DFT results

crystal & space group & system & theory & remark & Y 3d XPS chemical shift vs. Y on the Hf site (q = -1) [eV] \\
\hline
ordered Hf$_{0.5}$Zr$_{0.5}$O$_2$ & Pc & aluminum incorporated on the zirconium sublattice paired with yttrium incorporated on the hafnium sublattice (Al$_\text{Zr}$–Y$_\text{Hf}$), polar orthorhombic phase, Hf and Zr in alternate (001) planes, charge -2, atom: Y with 7 O at 2.14 to 2.41 Å, part of the defect & PBEsol ΔSCF on r2SCAN geometries & such values missed their lab check, which had only other elements & -0.04 \\